[MACE-MPA-0 (machine-learned potential)] barium indate (Ba₂In₂O₅) in I4/mmm: E − E(Ima2) = 135.3 meV per atom
[rev-vdW-DF2] W4S3Se5 in P3m1: calculated VBM–CBM gap = 0.78 eV
[MACE-MPA-0 (machine-learned potential)] NaTi₂O₃ in P-3m1, -3.6% axial strain along [11-20] at fixed cross-section: strain energy = 9.282 meV per atom, uniaxial stress σ (positive in tension) = -7.971 GPa
[MACE-MPA-0 (machine-learned potential)] TaW₂ in Fmmm, (001) biaxial strain, ε = -2.4%: frequency of the lowest Γ-point optical mode (negative values denote imaginary frequencies) = 115.3 1/cm
[PET-OMat-S (machine-learned potential)] PdPtNi6 in P4/mmm: stiffness matrix element C44 = 113.4 GPa
[SevenNet-0 (machine-learned potential)] PbSrSn2O6 in P4/mmm: atomic volume = 14.0 Å³/atom
[DFT-PBE] ordered Zr₀.₂₅Ti₀.₇₅O₂ in Cmmm, under +4.5% shear between [100] and [010]: m_h* (harmonic average over directions) = 3.567 m_e
[DFT-PBEsol] Sc6InN7 in R-3m, at 6 GPa: atomic volume = 11.1 Å³/atom